Simulation summary

When the Bi_{Ge} defect in triclinic K3H2GeNO3 in P-1 (1 out of 4) is calculated with DFT-PBEsol, the net spin magnetic moment per cell is 1 μB and the largest on-site spin moment is 0.215 μB. When Au substituting for Si in SiN2 in Pa-3 (1 in 8) is calculated with DFT-PBEsol, the net spin magnetic moment per cell is 0.999 μB and the largest on-site spin moment is 0.343 μB. When the V_{Sb}⁰ defect (8-fold site) in rhombohedral Mg4RbSb3 in R-3m (32 atoms per supercell) is calculated with DFT-PBEsol (remark: doubtful), the net spin magnetic moment per cell is 1 μB. When the O_{i}⁰ defect in cubic FeScBa2O6 in Fm-3m (40 atoms per supercell) is calculated with r2SCAN+rVV10 (remark: not the ground state), the net spin magnetic moment per cell is 12 μB and the largest on-site spin moment is 2.408 μB. We ran CAM-B3LYP on the Ag_{Hg} defect (site 2 of 4) in trigonal Hg2BeTe3 in P3m1 (doped with 6.25% silver) (remark: doubtful) and found that its net spin magnetic moment per cell is 0.000 μB and its largest on-site spin moment is 0.000 μB. When a neutral Ag vacancy (6-fold site) in CsAg3Br6 in P1 (30-atom cell) is calculated with DFT (LDA) (remark: doubtful), the net spin magnetic moment per cell is 0.000 μB and the largest on-site spin moment is 0.000 μB. When the Zr_{Ta} defect in rhombohedral TaBiBa2O6 in R-3 (1 out of 4) is calculated with DD-RSH-CAM (remark: doubtful), the net spin magnetic moment per cell is 0.250 μB and the largest on-site spin moment is 0.028 μB. When the Mn_{Sc} defect (14-fold site) in orthorhombic Sc3Mg5 in Cmmm (1 out of 12) is calculated with HSE03 (remark: doubtful), the net spin magnetic moment per cell is 4.15 μB.